Computed values

orthorhombic CuZnPdO4 in Imma / HSE06 hybrid DFT / optical dielectric constant: 5.80 / n: 2.41 / refractive index anisotropy (Δn): 0.379 / reflectance R (hν < Eg): 0.171 / electronic polarisability: 11.2 Å³ per formula unit
tetragonal La2PdO2 in I4/mmm / r2SCAN meta-GGA / optical dielectric constant: 14.4 / ε_ion: 24.1 / n: 3.80 / refractive index anisotropy (Δn): 1.482 / reflectance R (hν < Eg): 0.340 / electronic polarisability: 20.2 Å³ per formula unit